Within MACE-MPA-0 (machine-learned potential), Ni4Ag5 [I4/mmm] (on the lattice of Ni4Cu5) is found to have an elastic tensor component C44 of 198.7 GPa, a Hill-averaged Poisson ratio of 0.377, a longitudinal sound velocity vl (polycrystalline) of 6.826 km/s, a polycrystalline transverse sound velocity of 3.038 km/s and an elastic-constant Debye temperature TD of 452.2 K.

CaB2O3F2 [P31m] (at the lattice parameters of SrB2O3F2) was studied in DFT-PBEsol, where its elastic tensor component C44 equals -29.66 GPa.

Within MACE-MPA-0 (machine-learned potential), Ti2MnFeNi2Al2 [P-4m2] is found to have an elastic tensor component C44 of 99.57 GPa, a Hill-averaged Poisson ratio of 0.273, a longitudinal sound velocity vl (polycrystalline) of 6.335 km/s, a polycrystalline transverse sound velocity of 3.539 km/s and an elastic-constant Debye temperature TD of 506.6 K.

Within PET-OMat-S (machine-learned potential), Ta5Mn4Ni [P4/mmm] is found to have an elastic tensor component C44 of 70.64 GPa, a Hill-averaged Poisson ratio of 0.335, a longitudinal sound velocity vl (polycrystalline) of 4.965 km/s, a polycrystalline transverse sound velocity of 2.474 km/s and an elastic-constant Debye temperature TD of 339.8 K.

Al4Ni2PtCo [P4mm] was studied in DFT-PBEsol, where its elastic tensor component C44 equals 118.5 GPa, its Hill-averaged Poisson ratio equals 0.338, its longitudinal sound velocity vl (polycrystalline) equals 5.790 km/s, its polycrystalline transverse sound velocity equals 2.863 km/s and its elastic-constant Debye temperature TD equals 414.8 K.

ZnHgSe2 [P6_3mc] was studied in DFT-PBEsol, where its elastic tensor component C44 equals 17.48 GPa, its Hill-averaged Poisson ratio equals 0.348, its longitudinal sound velocity vl (polycrystalline) equals 3.434 km/s, its polycrystalline transverse sound velocity equals 1.656 km/s and its elastic-constant Debye temperature TD equals 188.1 K.

Ag3AuCa [I4mm] was studied in MACE-MPA-0 (machine-learned potential), where its elastic tensor component C44 equals 19.16 GPa and its Hill-averaged Poisson ratio equals 0.406.

CsHoSe2 [R-3m] was studied in PET-OMat-S (machine-learned potential), where its elastic tensor component C44 equals 21.37 GPa, its Hill-averaged Poisson ratio equals 0.243, its longitudinal sound velocity vl (polycrystalline) equals 3.319 km/s, its polycrystalline transverse sound velocity equals 1.935 km/s and its elastic-constant Debye temperature TD equals 199.7 K.

Within MACE-MPA-0 (machine-learned potential), TiMnLaGe2 [I-4m2] is found to have an elastic tensor component C44 of 57.73 GPa, a Hill-averaged Poisson ratio of 0.260, a longitudinal sound velocity vl (polycrystalline) of 4.800 km/s, a polycrystalline transverse sound velocity of 2.732 km/s and an elastic-constant Debye temperature TD of 334.0 K.

Zn4CdS2Se3 [R3m] was studied in Stillinger-Weber (force field), where its elastic tensor component C44 equals 32.43 GPa, its Hill-averaged Poisson ratio equals 0.294, its longitudinal sound velocity vl (polycrystalline) equals 4.832 km/s, its polycrystalline transverse sound velocity equals 2.610 km/s and its elastic-constant Debye temperature TD equals 306.6 K.

Pt3Cr [I4/mmm] was studied in SevenNet-l3i5 (machine-learned potential), where its elastic tensor component C44 equals 106.9 GPa, its Hill-averaged Poisson ratio equals 0.339, its longitudinal sound velocity vl (polycrystalline) equals 4.446 km/s, its polycrystalline transverse sound velocity equals 2.196 km/s and its elastic-constant Debye temperature TD equals 296.8 K.

GaBa2O3Br [P4/nmm] was studied in MACE-MPA-0 (machine-learned potential) (remark: doubtful: the cell is unstable against strain in DFT), where its elastic tensor component C44 equals 6.12 GPa, its Hill-averaged Poisson ratio equals 0.220, its longitudinal sound velocity vl (polycrystalline) equals 2.950 km/s, its polycrystalline transverse sound velocity equals 1.766 km/s and its elastic-constant Debye temperature TD equals 211.5 K.

Hg2Mg3Se5 [I-4m2] was studied in PET-MAD-S 1.6 (machine-learned potential), where its elastic tensor component C44 equals 24.23 GPa, its Hill-averaged Poisson ratio equals 0.346, its longitudinal sound velocity vl (polycrystalline) equals 3.626 km/s, its polycrystalline transverse sound velocity equals 1.757 km/s and its elastic-constant Debye temperature TD equals 194.3 K.

Within DFT-PBEsol, MnMoTa2 [Fm-3m] is found to have an elastic tensor component C44 of 87.15 GPa, a Hill-averaged Poisson ratio of 0.311, a longitudinal sound velocity vl (polycrystalline) of 5.280 km/s, a polycrystalline transverse sound velocity of 2.765 km/s and an elastic-constant Debye temperature TD of 372.1 K.

Within SevenNet-0 (machine-learned potential), AlPdMg2 [P4/mmm] is found to have an elastic tensor component C44 of 43.64 GPa and a Hill-averaged Poisson ratio of 0.348.

Cs5AgO2Te [P4/mmm] was studied in MACE-MPA-0 (machine-learned potential), where its elastic tensor component C44 equals 5.58 GPa, its Hill-averaged Poisson ratio equals 0.316, its longitudinal sound velocity vl (polycrystalline) equals 2.601 km/s, its polycrystalline transverse sound velocity equals 1.349 km/s and its elastic-constant Debye temperature TD equals 131.3 K.